Mg2CdTeSe2 (Cmc21), conduction-band electrons by HSE06 with spin–orbit coupling → Seebeck coefficient at 900 K and a carrier concentration of 1e+18 cm⁻³ -420 uV/K, Seebeck coefficient at 900 K and a carrier concentration of 1e+19 cm⁻³ -229 uV/K, Seebeck coefficient at 900 K and a carrier concentration of 1e+20 cm⁻³ -81 uV/K
Zr2SeS3 (Pmn21), holes by HSE06 with spin–orbit coupling → Seebeck coefficient at 600 K and a carrier concentration of 1e+18 cm⁻³ 617 uV/K, Seebeck coefficient at 600 K and a carrier concentration of 1e+19 cm⁻³ 421 uV/K, Seebeck coefficient at 600 K and a carrier concentration of 1e+20 cm⁻³ 238 uV/K, Seebeck coefficient at 600 K and a carrier concentration of 1e+21 cm⁻³ 86 uV/K
MgZnS2 (R3m), electrons by r²SCAN with spin–orbit coupling → Seebeck coefficient at room temperature and a carrier concentration of 1e+18 cm⁻³ -304 uV/K, Seebeck coefficient at room temperature and a carrier concentration of 1e+19 cm⁻³ -129 uV/K, Seebeck coefficient at room temperature and a carrier concentration of 1e+20 cm⁻³ -34 uV/K
ZnSiSb2 (I-42d), holes by HSE06 with spin–orbit coupling → peak thermoelectric power factor per relaxation time at 600 K for a thermopower magnitude of 100 μV/K or more 15 ×10¹⁰ W/(m K² s), peak thermoelectric power factor per relaxation time at 900 K for a thermopower magnitude of 100 μV/K or more 35 ×10¹⁰ W/(m K² s)
Tl2Ni(H2P2O7)2·2H2O (P-1) by r²SCAN+U+rVV10 and HSE06 → frequency of the most intense IR-active phonon 2561 cm-1, intensity of the strongest infrared line 8133 km/mol, total IR intensity 37989 km/mol, maximum polar-mode LO frequency ω_LO 3433 cm-1
MgNiF4 (I41md), absolute temperature 300 K by r²SCAN+U → third- to second-order force ratio F_3/F_2 in percent at classical thermal displacements 20, percentage contribution of four-phonon processes to the scattering of heat-carrying phonons 7, coherences' conductivity κ_C as a percentage of total lattice thermal conductivity 5
Cu2BeSnS4 (I-42m), conduction-band electrons by HSE06 with spin–orbit coupling → highest power factor normalised by the relaxation time at room temperature 7.3 ×10¹⁰ W/(m K² s), highest power factor normalised by the relaxation time at 600 K 21 ×10¹⁰ W/(m K² s), highest power factor normalised by the relaxation time at 900 K 36 ×10¹⁰ W/(m K² s)
SrAuIn3 (I4mm) by PBEsol with spin–orbit coupling → ω_p 5.5 eV, rms Fermi velocity 0.86 ×10⁶ m/s, D(E_F) including both spins 0.40 per eV per atom, electron-phonon coupling parameter λ_ep 0.43, electron-phonon coupling parameter for transport 0.42, median phonon energy weighted by α_tr²F(ω)/ω 8.3 meV